First-principles data

Crystal & Space group & Functional & Remark & Result \\
\hline
Sc6RhTe2 & P-62m & r2SCAN meta-GGA & the magnetic order is undecided & maximum local magnetic moment 0.10 μ_B; saturation magnetization 0.06 T; Fermi-level spin polarization magnitude 14 %; energy change from FM to the most stable non-FM ordering 2 meV per magnetic atom \\
SrNdGaO4(001) & I4mm, tetragonal & r2SCAN+rVV10 & may be polar & surface energy γ 1.39 J m-2 \\
Cu2FeF9 & P-3m1 & HSE06 hybrid DFT & - & highest Γ-point phonon frequency without LO–TO splitting (HSE06) 645 cm⁻¹; HSE06 integrated intensity of the strongest infrared band 3319 km/mol per formula unit; volume-normalized sum of all IR mode intensities calculated with HSE06 39.44 km/mol per Å³; strongest IR line intensity normalized to the sum of all IR intensities, calculated with HSE06 52 %; ν (strongest IR line, HSE06) 531 cm⁻¹ \\
MgGeTeO6 & P-31c, trigonal & r2SCAN meta-GGA & - & high-frequency dielectric constant ε∞ (r2SCAN) 3.46 \\
Mn2FeGe(110) & F-43m, cubic & r2SCAN meta-GGA & - & work function 4.45 eV \\
lacunar spinel GaMo4S8 & F-43m, cubic & time-dependent LDA & - & main EELS peak energy (TDDFT) 22.9 eV \\
Ta2Se3 & P2_1/m, monoclinic & r2SCAN+rVV10 & - & atomic volume 19.9 Å^3/atom \\
ordered Mg0.5Cd0.5SiAs2 & I-4, tetragonal & r2SCAN+rVV10 & - & elastic shear modulus 33 GPa; E 85 GPa \\